DFT results

crystal & case & method & remark & apparent barrier (transition state vs. separated reactants) [eV] \\
\hline
clean (110) surface of tungsten & reaction MoCp2H2 → MoH(C5H5)2* + H* (MoCp2H2 = bis(cyclopentadienyl)dihydridomolybdenum), 1.13 nm² supercell & optB88-vdW//r2SCAN+rVV10 & r2SCAN+rVV10 missed its lab check on barriers & -4.26 \\